First-principles data

compound  space group  case  experimental value  method  remark  theoretical energy gap [eV]
monoclinic In₂PAs  Cm, No. 8  -  -  HSE06  -  0.85
orthorhombic VMgNaO₄  Cmcm, No. 63  -  -  PBEsol  -  3.59
In3GaTe2Se2  Cm  -  -  PBE0  doubtful: the step to a band edge, which was taken from another method's bands, may not hold here  1.39
ZB indium phosphide  -  -  band gap = 1.35 eV (sphalerite, at Γ)  B3PW91  -  1.43
monoclinic Zn₄Pb₇BaS₁₂  Pm, No. 6  -  -  PBE  -  1.39
orthorhombic Ga₂AlP₂As  Imm2, No. 44  -  -  revPBE  -  1.42
rhombohedral SnSi₃O₈  R3m, No. 160  with the lattice vectors of GeSi₃O₈  -  PBEsol  -  3.88
wurtzite MgTe  P63mc  at 6 GPa  MgTe (β, wurtzite, P63mc) at ambient pressure: band gap = 3.49 eV (direct)  HSE06  -  3.79
ScPb2SbO6  Fm-3m  +4.5% biaxial strain in the (001) plane  -  PBEsol  -  2.08
tetragonal InLiCl₂  P4/mmm, No. 123  -  -  HSE06  -  2.35
BiAs  R3m  -  -  HSE06  -  0.00
ferroelectric sodium nitrite  -  under +1.5% shear between [001] and [100]  unstrained NaNO2 (Imm2): optical gap = 3.14 eV (293 K)  GW (G0W0@PBE)  -  6.55
hexagonal SnSiC₂  P6₃mc, No. 186  -  -  PBEsol  -  1.55
tetragonal PbCaTe₂  P4/mmm, No. 123  -  -  PBE  -  1.09
SnSTe  P3m1  at 4 GPa  -  vdW-DF-cx  -  0.00
orthorhombic PdLi₂O₂  Immm, No. 71  +3% (100) biaxial strain, out-of-plane dimension fixed  -  r²SCAN+D3(BJ)  -  1.45